Calculated properties

Formula & Symmetry & Functional & Remark & Calculated energy band gap [eV] & experimental value \\
\hline
BaMgSn & P4/nmm & HSE & - & 0.00 & - \\
monoclinic Ba₂ZnFe₂F₁₄ & Pc, No. 7 & HSE & - & 1.85 & - \\
orthorhombic YAsTe & Pnma, No. 62 & HSE & - & 0.58 & - \\
orthorhombic RaGdAuSe₃ & Cmcm, No. 63 & r2SCAN+rVV10 & - & 1.61 & - \\
rhombohedral Sr₂Ni₂Si & R3̄m, No. 166 & HSE & - & 0.00 & - \\
orthorhombic NpNiSn & Pnma, No. 62 & r²SCAN & - & 0.00 & - \\
orthorhombic BaAgScSe₂S & Cmcm, No. 63 & r²SCAN & - & 1.29 & - \\
NiV2O6 & P-31m & r2SCAN+U & - & 1.73 & - \\
tetragonal K₂Mg₂BiSb & P4mm, No. 99 & HSE & - & 1.52 & - \\
RbKF2 & R-3m & HSE & - & 7.96 & - \\
triclinic C₃₂H₂₂Cd₂N₆O₁₄ & P1̄, No. 2 & HSE & - & 3.38 & - \\
rhombohedral KCeSe₂ & R3̄m, No. 166 & HSE & - & 2.94 & - \\
orthorhombic CsTb₂Ag₃Te₅ & Cmcm, No. 63 & HSE & 4f levels left out & 1.61 & - \\
monoclinic SnTeS₄ & P2/m, No. 10 & HSE & - & 1.28 & - \\
orthorhombic NaScSiO₄ & Pnma, No. 62 & HSE & - & 6.37 & - \\
monoclinic NiPd₅As₄ & C2/m, No. 12 & r²SCAN & - & 0.00 & - \\
Nd2MgGe2 & P4/mbm & HSE & 4f levels left out & 0.00 & - \\
monoclinic Ba₂TiSe₅ & P2₁/c, No. 14 & HSE & - & 2.30 & - \\
triclinic Cs₂PaNp₃O₁₂ & P1̄, No. 2 & HSE & - & 3.11 & - \\
monoclinic NiAl₂O₄ & Cm, No. 8 & HSE & - & 3.92 & NiAl2O4 (spinel, Fd-3m): optical gap = 3.34 eV (ceramic, 298 K, UV-Vis absorption) \\
triclinic Bi₄O₅F₂ & P1̄, No. 2 & r²SCAN & - & 2.87 & - \\
monoclinic Cs₂Sc₂ZrSe₆ & C2/m, No. 12 & HSE & - & 1.87 & - \\
RbLiCoCl4 & P21/m & HSE & - & 4.50 & - \\
orthorhombic Ca₂Nb₂O₇ & Cmc2₁, No. 36 & HSE & - & 4.47 & Ca2Nb2O7 (phase not stated): band gap = 4.3 eV (powder) \\